First-principles data

Task: estimate the r²SCAN result for an O atom (bonded to 1 In and 2 Ga; 2.82 Å from the defect) at an O vacancy holding one H (charge -1; as H on metal; the missing O was bonded to 1 In and 3 Ga; nearest metals In at 1.5 Å, Ga at 1.7 Å, Ga at 2.1 Å, Ga at 2.7 Å and Ga at 3.0 Å) in a-In-Ga-O (cation ratio In:Ga = 1:1) (remark: not checked against measurements; a learned potential made the glass; metals trap two of the electrons, and in HSE06 such forms are almost never as stable as charge +1; includes a lasting rearrangement of the glass; without the cell's charged background, about 0.2 eV higher per unit of positive charge; with the core hole its sign may differ).
Answer: initial-state O 1s binding-energy shift (relative to its element's mean in the defect-free film) 0.35 eV and initial-state O 1s binding-energy shift (relative to the same atom without the defect) -0.11 eV

Task: estimate the LAK with a full core hole on r²SCAN geometries result for an O atom (neighbours Zn at 1.85 Å (which has 3 O), Zn at 1.93 Å (4 O), In at 2.04 Å (4 O); 2.91 Å from the defect) at an O vacancy (charge 0; the missing O was bonded to 1 In and 1 Ga; nearest metals In at 1.6 Å, Ga at 1.6 Å, In at 3.2 Å, Zn at 3.6 Å and Ga at 3.8 Å) in amorphous InGaZnO4 with a low mass density of 4.75 g cm⁻³ (1 eV broadening, energy scale calibrated to ZnO's measured peak) (remark: such values missed their lab check; a learned potential made the glass).
Answer: onset of the O K-edge absorption (where the cross-section reaches 0.25 Mb) 531.76 eV, centroid of the O K-edge absorption (over 528 to 548 eV) 538.22 eV, peak energy of the O K-edge absorption (1st of 3 peaks) 533.8 eV, peak energy of the O K-edge absorption (2nd of 3 peaks) 537.4 eV and peak energy of the O K-edge absorption (3rd of 3 peaks) 543.4 eV

Q: What does r²SCAN+rVV10//rev-vdW-DF2 give for *H2O2 → *OOH + *H on CH2CHCHCH2*-precovered Mo(110), 1.8 CH2CHCHCH2* nm⁻² (1.12 nm² cell) (remark: the same calculation in rev-vdW-DF2 missed its lab check on clean surfaces' barriers; the layer has a lower arrangement that the search missed; only an estimate, as no saddle converged; a reactant or product has no intact minimum; the clean surface's value is doubtful)?
A: The energy of the transition state less that on the clean surface, both relative to the gas is 0.31 eV.

Q: What does r²SCAN give for the complex formed by a Be-on-Ga substitution and a Fe-on-Ga substitution in β-gallium sesquioxide (C2/m) (in its lowest form at each charge) (remark: not checked against measurements)?
A: The relaxation volume (charge +1, Fermi level at the valence band top) is -8.9 Å³ and the relaxation volume (charge +1, Fermi level at the conduction band bottom) is -1.7 Å³.

Q: What does r²SCAN give for polar orthorhombic (Pca21) Hf0.5Zr0.5O2 with S on 1.56% of the anion sites (stress-free, one quasi-random Hf16Zr16O63S cell, uniform polarization reversal with the polar and spacer layers swapping roles) (remark: not checked against measurements)?
A: The energy of the reversed state relative to the start, with the dopants left in place is 20.9 meV per formula unit and the spontaneous polarization (half the charge switched along c) is 50.8 μC/cm².

Task: estimate the RPBE//r²SCAN+rVV10 result for a neutral Ge atom on Ga's site in clean (111)B surface of GaAs with 2×2 reconstruction (1.66 nm² cell) (remark: r2SCAN+rVV10 missed its lab check; a structure isn't fully relaxed; includes a rearrangement of the surface; its electronic state is in doubt).
Answer: segregation energy from the sixth atomic layer to the fourth atomic layer (negative if favourable) -0.15 eV

Task: estimate the ωB97M-V/SMD//B3LYP-D4 with no outer waters result for the aqueous conversion of [Zr(C4H4O5)(H2O)5]²⁺ (distorted capped trigonal prismatic, singlet, ligand bound by 1 alcohol O and 1 carboxyl O, protonated at carboxyl O) to [Zr(C4H5O5)(OH)(H2O)4]²⁺ (pentagonal bipyramidal, singlet, ligand bound by 1 alcohol OH and 1 carboxyl O, protonated at carboxyl O and coordinated alcohol O) (balanced by liquid water; ligand, in any protonation state: L-malate) (remark: not checked against measurements).
Answer: standard Gibbs energy change at 25 °C 2.3 kJ/mol

Q: What does RPBE on r²SCAN geometries give for Fe diffusion by exchange with a vacancy in cubic ScAl (Pm-3m) (on Sc's site, paired with a vacancy of Sc, rich limits set by the pure elements or spontaneous vacancies, ignoring other compounds) (remark: the same calculation in r2SCAN missed its lab check; may not be converged with the cell's size; diffusion in real samples may be far faster)?
A: The activation energy of diffusion with equilibrium vacancies (Sc-rich) is 2.11 eV and the activation energy of diffusion with equilibrium vacancies (Al-rich) is 1.24 eV.

Q: What does r²SCAN+rVV10 with HSE06 band edges give for Rh on Al's site in Al4Sb3As (P-43m) (an ordered alloy) (remark: a further charge may be stable)?
A: The lowest stable charge is -1 e.

Task: estimate the rev-vdW-DF2 result for CH3C(CH2)NCCHN on the mixed cobalt/silicon-terminated CoSi2 (110) surface.
Answer: shortest bond from adsorbate C to surface Si 1.98 Å, shortest bond from adsorbate C to surface Co 2.02 Å, shortest bond from adsorbate H to surface Co 1.77 Å, shortest bond from adsorbate N to surface Si 1.82 Å, C-H bond length within the adsorbate 1.16 Å and longest C-C bond length within the adsorbate 1.49 Å

Q: What does ωB97M-V/SMD//B3LYP-D4 give for the second transition state in the aqueous cleavage of the Si-C bond of SiH-CH2 at a corner of the cage Si4(CH2)6, whose other corners bear H (a cluster model of SiC) by F⁻ (3 further explicit waters, etchant at 1 mol/L, associative path; at this point: Si-C breaks and 2 H transfers)?
A: The Si-C Wiberg bond order (bond to the leaving group) is 0.12, the intrinsic atomic orbital charge on the central Si is 1.42 e and the intrinsic atomic orbital charge on the leaving C is -1.20 e.

Task: estimate the r²SCAN result for Br_i diffusion in cubic elemental tantalum (Im-3m) (at the highest saddle for diffusion in three dimensions, Br next to 8 Ta).
Answer: shortest Br-Ta distance 2.40 Å, distance of Br from the nearest ideal Ta site 1.85 Å and length of Br's hop 1.65 Å

Task: estimate the r²SCAN+rVV10 result for the reaction ZnCl* + F* + HCl(g) → ZnCl2* + HF(g) at a top Zn atom (originally bonded to 5 F) on ZnF2(101) facet (1.32 nm² cell) (remark: not checked against measurements; a state may be metastable).
Answer: reaction energy of the ligand's uptake -0.27 eV

Q: What does GGA-PBEsol give for ZrO2 (Pca21) (polar orthorhombic structure, axes b < c < a, in shear on (110) along [001], other stresses relaxed) (remark: not checked against measurements; the functionals may not fail in the same way; the crystal gives way abruptly)?
A: The engineering shear strain at the peak stress is 8.8 %.

Q: What does r²SCAN give for interstitial H near the interface of Si3N4 on Si(111) (0.8 Å into the amorphous Si3N4 from interface 2, bonded to 1 N at charge +1, bonded to 1 Si at charge -1, Fermi level at the VBM of Si, against H2 molecules) (remark: one site in one model; not checked against measurements)?
A: The formation energy (charge +1) is 0.21 eV and the formation energy (charge -1) is 0.99 eV.

Task: estimate the LAK on r²SCAN geometries result for an O atom (bonded to 1 In, 1 Ga and 1 Zn; 3.59 Å from the defect) at an O vacancy (charge +2; the missing O was bonded to 2 In, 1 Ga and 1 Zn; nearest metals Ga at 2.1 Å, In at 2.3 Å, Zn at 2.6 Å, In at 3.1 Å and Zn at 3.3 Å) in a-In–Ga–Zn–O with cation ratio In:Ga:Zn = 1:2:1 (remark: such values missed their lab check; a learned potential made the glass).
Answer: quadrupole coupling C_Q of ¹⁷O 5.02 MHz

Task: estimate the transition-state theory with Eckart tunneling on ωB97M-V//ωB97X-D3(BJ) result for the gas-phase oxidative addition TaHCp2 + HF → TaH2Cp2F (remark: this method missed its lab check on rates; needs a change of spin, so may be far slower; overstated, as the saddle lies below the reactants; may be far slower at low pressure; a path in another spin may be far faster; strong spin-orbit coupling is left out).
Answer: log10 of the reaction probability per collision (100 °C, singlet path, high-pressure limit) -3.1, log10 of the reaction probability per collision (200 °C, singlet path, high-pressure limit) -3.4, log10 of the reaction probability per collision (300 °C, singlet path, high-pressure limit) -3.6 and log10 of the reaction probability per collision (400 °C, singlet path, high-pressure limit) -3.7

Q: What does r²SCAN give for a vacancy of Al in zinc-blende AlAs (F-43m) (net spin 1 μB at charge -2 and 0 μB at charge -3) (remark: such values missed their lab check)?
A: The effective phonon energy (charge -2, along the -2/-3 configuration coordinate) is 15 meV, the relaxation energy (charge -3, from the geometry of charge -2) is 0.30 eV, the Huang Rhys factor (charge -3, from the geometry of charge -2) is 18, the effective phonon energy (charge -3, along the -2/-3 configuration coordinate) is 16 meV and the emission width at 0 K (electron capture at charge -2) is 0.19 eV.

Q: What does HSE06 on r²SCAN geometries give for substitutional S on the N site at a perfect basal ⟨a⟩ screw dislocation in hexagonal gallium mononitride (P6_3mc) (Burgers vector 1/3⟨11-20⟩, line along ⟨11-20⟩, core structure: shuffle set, in the middle of a six-membered ring, one defect per 12.7 Å of line) (remark: the same calculation in r2SCAN missed its lab check in Si)?
A: The binding energy to the dislocation (positive if they attract, Fermi level 0.16 eV above the valence band) is 0.98 eV and the binding energy to the dislocation (positive if they attract, Fermi level 2.98 eV above the valence band) is 0.98 eV.

Q: What does LAK on r²SCAN geometries give for a Zn atom (neighbours O at 1.96, 2.04, 2.04 and 2.50 Å; H at 1.68 Å; nearest metal Zn at 2.94 Å; 1.68 Å from the defect) at an O vacancy holding two H (charge 0; as two H on metals; the missing O was bonded to 2 In and 2 Zn; nearest metals In at 2.0 Å, Zn at 2.1 Å, Zn at 2.2 Å, In at 2.9 Å and Ga at 3.1 Å) in a-In–Ga–Zn–O with cation ratio In:Ga:Zn = 1:1:4 (remark: such values missed their lab check; a learned potential made the glass)?
A: The quadrupole coupling C_Q of ⁶⁷Zn is -14.8 MHz and the field-gradient asymmetry η is 0.31.

Task: estimate the GGA-PBEsol result for Al randomly substituted for Cu in trigonal Cu2Al3 (P-3m1) (6.0 per 100 lattice sites, or 15% of the Cu sites) (remark: a cell changed shape, which a film might not allow; it may no longer have this structure).
Answer: density of states at the Fermi level 0.30 states/(eV atom)

Task: estimate the r²SCAN ΔSCF result for a Hf atom (bonded to 7 O at 2.05 to 2.40 Å and 1 F at 2.69 Å; bonded to the added F; 3.2 Å into the monoclinic HfO2(010) from the electrode's outer plane) at interstitial F (0.6 Å outside the electrode's outer plane) in a stack of monoclinic HfO2(010) between TiN(001) electrodes with 7.5 more O per nm² (remark: atoms' shifts narrowly missed their lab check; one small model of the interface; includes a wider rearrangement of the stack; atoms move off their sites; the frozen core made Hf's shifts 21% too large in test molecules).
Answer: core-level Hf 4f binding-energy shift (relative to the same atom without the defect) 0.25 eV

Task: estimate the PBE0-D3(BJ)/SMD//B3LYP-D4 with 12 explicit outer waters result for the aqueous equilibrium [Cu(C6H5N3)(H2O)2]⁺ + C6H5N3 ⇌ [Cu(C6H5N3)2(H2O)2]⁺ (ligand, in any protonation state: benzotriazole) (remark: the same calculation in ωB97M-V/SMD missed its lab check; the method's mean absolute error on like measurements is 3.3 log units).
Answer: log10 of the binding constant at 25 °C 2.6

Q: What does optB88-vdW//rev-vdW-DF2 give for the reaction SiH3CH3* → SiH2CH3* + H* on Si-terminated tetragonal MoSi2(112) precovered with 5.6 I per nm² (1.24 nm² cell) (remark: not checked against measurements; the surface itself rearranges; the layer rearranges into a higher form than its reference, and a lower one may exist; the search may have missed a lower arrangement of the layer)?
A: The reaction energy (each species adsorbed separately) is 0.34 eV.

Q: What does r²SCAN give for a Zn atom (bonded to 4 O; 2.93 Å from the defect) at interstitial H (charge -1; as a hydroxyl; nearest metals Zn at 2.5 Å, Zn at 2.5 Å, Zn at 2.8 Å, Zn at 2.9 Å and Ga at 3.0 Å) in a-Ga-Zn-O (cation ratio Ga:Zn = 1:5) (remark: not checked against measurements; a learned potential made the glass; metals trap two of the electrons, and in HSE06 such forms are almost never as stable as charge +1; includes a lasting rearrangement of the glass; without the cell's charged background, about 0.2 eV higher per unit of positive charge; with the core hole its sign may differ)?
A: The initial-state Zn 1s binding-energy shift (relative to its element's mean in the defect-free film) is 0.09 eV and the initial-state Zn 1s binding-energy shift (relative to the same atom without the defect) is 0.21 eV.

Q: What does RPBE//rev-vdW-DF2 give for the elementary step Al(CH3)2Cl2* → Al(CH3)2Cl* + Cl* on the Al/Cu-terminated θ-CuAl2(101) surface (remark: this method puts whole depositions too far uphill)?
A: The reaction energy (each species adsorbed separately) is -0.28 eV.

Q: What does r²SCAN+rVV10//rev-vdW-DF2 give for the reaction H2O2* → 2 OH* on Rh(111) precovered with 11.9 O per nm² (1.01 nm² cell) (remark: not checked against measurements; the slab's lower magnetic state isn't used)?
A: The reaction energy (each species adsorbed separately) is -1.38 eV.

Task: estimate the B3LYP-D4/C-PCM result for the first transition state in the aqueous cleavage of the Si-H bond of SiH(NH2)2-H (a cluster model of hydrogen-rich nitride or polysilazane) by HF (3 further explicit waters, etchant at 1 mol/L, associative path; at this point: Si-F forms).
Answer: Si-H distance (bond to the leaving group) 1.468 Å, magnitude of the imaginary frequency 68 cm-1, Si-F distance (forming bond) 2.558 Å and angle between the forming bond and the bond to the leaving group 72 degrees

Q: What does PBE0-D3(BJ)/SMD//B3LYP-D4 with 12 explicit outer waters give for the electrode reaction [Cu(C4H2O4)(H2O)3](aq) + e⁻ → [Cu(C4H2O4)(H2O)3]⁻(aq) (ligand, in any protonation state: maleate) (remark: the method's mean absolute error on like measurements is 0.19 V)?
A: The standard reduction potential vs SHE is 0.06 V.

Q: What does DD-RSH-CAM give for a Nb-on-In substitution in cubic InAl3As4 (P-43m) (an ordered alloy) (remark: less sure for a partly filled d or f shell; a charge may not be stable)?
A: The transition level above valence band (+2/+1) is 0.12 eV, the transition level below conduction band (+2/+1) is 2.14 eV, the transition level above valence band (0/-1) is 2.15 eV and the transition level below conduction band (0/-1) is 0.11 eV.

Task: estimate the r²SCAN+rVV10 on rescaled r²SCAN geometries result for one He atom captured by the Ir monovacancy in orthorhombic iridium monosilicide (Pnma) (He next to 6 Si and 4 Ir, including the vacancy's formation, He taken from He gas, removed Ir referred to the pure element) (remark: not checked against measurements).
Answer: solution energy (without zero-point energy) 3.45 eV and solution energy (with zero-point energy from r2SCAN) 3.55 eV

Task: estimate the harmonic transition-state theory on rev-vdW-DF2 result for the reaction Ru(dmbd)(CO)3* + O* → Ru(CH3C(CH)C(CH2)CH3)(CO)3* + OH* on Ru(10-15) (dmbd: 2,3-dimethylbutadiene) (remark: this method missed its lab check on barriers; the barrier may be far too high, as the path may not begin at the reactant's lowest pose).
Answer: log10 of the forward rate constant in s⁻¹ (200 °C, per site at unit coverages) -3.5, log10 of the forward rate constant in s⁻¹ (300 °C, per site at unit coverages) -0.5, log10 of the forward rate constant in s⁻¹ (400 °C, per site at unit coverages) 1.6 and log10 of the backward rate constant in s⁻¹ (300 °C, per site at unit coverages) -5.1